Calculations on TiGeO4 (space group I-4m2) (-1.2% biaxial strain in the (110) plane) with PBEsol yield an energy relative to the unstrained cell of 2.535 meV/atom and a mean in-plane stress, positive in tension of -3.084 GPa. With PET-OMAD-S+D3(BJ) (machine-learned potential), we obtain for chalcopyrite cadmium tin arsenide (uniaxially strained by +3% along [110], zero transverse strain) an energy relative to the unstrained cell of 7.063 meV/atom and a uniaxial stress, positive in tension of 2.724 GPa. Calculations on laitakarite (Bi4Se3) (space group R-3m) (+3% biaxial strain in the (0001) plane, other dimensions held) with r2SCAN+D3(BJ) yield an energy relative to the unstrained cell of 17.48 meV/atom and a mean in-plane stress, positive in tension of 2.858 GPa. Calculations on CdHOBr (space group P63mc) (+4.5% biaxial strain in the (0001) plane) with r2SCAN+D3(BJ) yield an energy relative to the unstrained cell of 18.58 meV/atom and a mean in-plane stress, positive in tension of 3.925 GPa. Calculations on Al6PAs5 (space group No. 21) (under biaxial strain of -0.75% in the (001) plane) with GFN1-xTB (tight binding) yield an energy relative to the unstrained cell of 0.637 meV/atom and a mean in-plane stress, positive in tension of -0.643 GPa. With r2SCAN+rVV10, we obtain for chalcopyrite CuInSe2 (space group I-42d) (+2.4% biaxial strain in the (110) plane) an energy relative to the unstrained cell of 9.039 meV/atom and a mean in-plane stress, positive in tension of 2.480 GPa. Calculations on α-Bi2O3 (space group P21/c) (+1.6% biaxial strain in the (001) plane) with r2SCAN yield an energy relative to the unstrained cell of 2.752 meV/atom and a mean in-plane stress, positive in tension of 1.562 GPa. Calculations on Mg2Si (magnesium silicide) (space group No. 225) (under biaxial strain of -1% in the (111) plane) with SevenNet-0 (machine-learned potential) yield an energy relative to the unstrained cell of 1.296 meV/atom and a mean in-plane stress, positive in tension of -0.983 GPa. Calculations on ordered Hg0.25Mg0.75Se0.75Te0.25 (space group No. 156) (ε_biax = +2.4% in the (11-20) plane, all other strains zero) with PBEsol yield an energy relative to the unstrained cell of 9.351 meV/atom and a mean in-plane stress, positive in tension of 2.117 GPa. Calculations on InGaO3 (space group No. 161) (under biaxial strain of -0.75% in the (0001) plane) with r2SCAN yield an energy relative to the unstrained cell of 1.655 meV/atom and a mean in-plane stress, positive in tension of -3.238 GPa. Calculations on phi-AgIn2 (space group I4/mcm) (-1.5% biaxial strain in the (110) plane) with PET-OMAD-S (machine-learned potential) yield an energy relative to the unstrained cell of 2.514 meV/atom and a mean in-plane stress, positive in tension of -1.300 GPa. With AM05+U, we obtain for Cu2CdSiS2Te2 (space group No. 5) (+2% uniaxial deformation along [001]) an energy relative to the unstrained cell of 1.322 meV/atom and a uniaxial stress, positive in tension of 0.952 GPa.